Computed values

r2SCAN meta-GGA run on β-Si2W, +0.8% uniaxial deformation along [1-100] finished: ΔE vs. the undeformed cell = 1.038 meV atom⁻¹, uniaxial stress σ (positive in tension) = 3.134 GPa
SevenNet-l3i5 (machine-learned potential) run on Au6TiY (Pmm2) finished: Voigt–Reuss–Hill shear modulus = 19.93 GPa, E_Hill = 56.46 GPa, Voigt-Reuss-Hill Poisson ratio ν_VRH = 0.416, longitudinal wave speed c_L in a polycrystal = 3.102 km/s, speed of sound (shear waves, polycrystal) = 1.175 km/s, θ_D^el = 148.8 K